DFT results

1. bixbyite In2O3 (Ia-3), N on O's site next to a vacancy of In, charge +1, spin 1/2, on the In site with 6 O at a mean 2.19 Å, about C1 symmetry, nucleus: In with 6 O at 2.11 to 2.39 Å, 3.55 Å from the atom with the most spin: r2SCAN on HSE06 geometries (remark: this charge is never the stable one; the isotropic part lacks core polarization) isotropic part of the ¹¹⁵In hyperfine interaction 18.2 MHz, ¹¹⁵In dipolar hyperfine coupling T (A∥ = A$_{iso}$ + 2T) 1.58 MHz
2. zinc-blende InP (F-43m), Cd on In's site next to Cd on In's site, charge -1, spin 1/2, about C2v symmetry, nucleus: In with 4 P at 2.55 to 2.57 Å, 6.4 Å from the atom with the most spin, mean of 2 alike: HSE (remark: probably depends on the cell's size; rough, as it's sensitive to the k-mesh; the isotropic part lacks core polarization) isotropic part of the ¹¹⁵In hyperfine interaction -36.3 MHz, ¹¹⁵In dipolar hyperfine coupling T (A∥ = A$_{iso}$ + 2T) 6.32 MHz
3. InGaZnO4 (P2/m), Co on Ga's site, Ga and Zn ordered in rows, charge -1, spin 3/2, about Cs symmetry, nucleus: In with 6 O at 2.15 to 2.22 Å, 3.6 Å from the atom with the most spin, mean of 2 alike: HSE (remark: rough, as it's sensitive to the k-mesh; the isotropic part lacks core polarization) isotropic part of the ¹¹⁵In hyperfine interaction 4.78 MHz, ¹¹⁵In dipolar hyperfine coupling T (A∥ = A$_{iso}$ + 2T) 0.46 MHz
4. monoclinic HfO$_{2}$, indium at the hafnium position complexed with scandium at the hafnium position (InHf–ScHf), charge -1, spin 1/2, about C1 symmetry, nucleus: In with 7 O at 2.10 to 2.40 Å, part of the defect, 2.4 Å from the atom with the most spin: HSE (remark: a lower, rearranged state exists; the isotropic part lacks core polarization) isotropic part of the ¹¹⁵In hyperfine interaction -146 MHz, ¹¹⁵In dipolar hyperfine coupling T (A∥ = A$_{iso}$ + 2T) 4.17 MHz